{"compound": "Si at the Σ9 (114)[1-10] symmetric tilt grain boundary in fcc Ir", "system": "substituting for Ir, 0.8 solute atoms per nm²", "method": "PBEsol + Landauer transport", "remark": "the same calculation in r2SCAN missed its lab check on pure metals' clean boundaries; a lower structure may exist; may not be converged", "specific resistance added to the clean boundary's [fΩ m²]": 0.022, "specific resistance [fΩ m²]": 0.565, "mean electron reflection probability [%]": 53.8, "Landauer conductance per area [×10¹⁵ S/m²]": 0.9519}